First-principles data

gas-phase reaction Ru(CO)4(PEt3) → Ru(CO)4 + PEt3 | a collision-limit estimate on PBE0-D3(BJ) (remark: not checked against measurements) | log10 of an upper bound on the high-pressure rate constant in s⁻¹ at 200 °C -2.7 | log10 of an upper bound on the high-pressure rate constant in s⁻¹ at 300 °C 1.2
gas-phase reaction TaF5(NCMe) → TaF5 + MeCN, NCMe: acetonitrile | a collision-limit estimate on CCSD(T)//PBE0-D3(BJ) (remark: not checked against measurements) | log10 of an upper bound on the high-pressure rate constant in s⁻¹ at 200 °C 6.8 | log10 of an upper bound on the high-pressure rate constant in s⁻¹ at 300 °C 8.6 | log10 of an upper bound on the high-pressure rate constant in s⁻¹ at 400 °C 9.9
the gas-phase reaction MoF5(OtBu) → MoF5 + OtBu | a collision-limit estimate on PBE0-D3(BJ) (remark: not checked against measurements) | log10 of an upper bound on the high-pressure rate constant in s⁻¹ at 400 °C -1.1
gas-phase reaction [Be(OMe)2]2 → 2 Be(OMe)2 | a collision-limit estimate on ωB97M-V//PBE0-D3(BJ) (remark: not checked against measurements) | log10 of an upper bound on the high-pressure rate constant in s⁻¹ at 200 °C -4.2 | log10 of an upper bound on the high-pressure rate constant in s⁻¹ at 300 °C 0.2 | log10 of an upper bound on the high-pressure rate constant in s⁻¹ at 400 °C 3.2
the gas-phase reaction Cr(CO)5(PH3) → Cr(CO)4(PH3) + CO | a collision-limit estimate on CCSD(T)//PBE0-D3(BJ) (remark: not checked against measurements; the program warned about an electronic state) | log10 of an upper bound on the high-pressure rate constant in s⁻¹ at 200 °C -1.2 | log10 of an upper bound on the high-pressure rate constant in s⁻¹ at 300 °C 2.3 | log10 of an upper bound on the high-pressure rate constant in s⁻¹ at 400 °C 4.7
gas-phase reaction Fe(CO)4(PF3) → Fe(CO)3(PF3) + CO | a collision-limit estimate on ωB97M(2)//PBE0-D3(BJ) (remark: not checked against measurements; far from the other functionals) | log10 of an upper bound on the high-pressure rate constant in s⁻¹ at 400 °C -1.1
gas-phase reaction Ir(C5Me5)(C2H4)2 → Ir(C2H4)2 + C5Me5 | a collision-limit estimate on PBE0-D3(BJ) (remark: not checked against measurements) | log10 of an upper bound on the high-pressure rate constant in s⁻¹ at 200 °C -18.4 | log10 of an upper bound on the high-pressure rate constant in s⁻¹ at 300 °C -11.6 | log10 of an upper bound on the high-pressure rate constant in s⁻¹ at 400 °C -6.9
gas-phase reaction ScCl2(OMe) → ScCl2 + OMe | a collision-limit estimate on r2SCAN-D4//PBE0-D3(BJ) (remark: not checked against measurements) | log10 of an upper bound on the high-pressure rate constant in s⁻¹ at 200 °C -34.0 | log10 of an upper bound on the high-pressure rate constant in s⁻¹ at 300 °C -24.8 | log10 of an upper bound on the high-pressure rate constant in s⁻¹ at 400 °C -18.4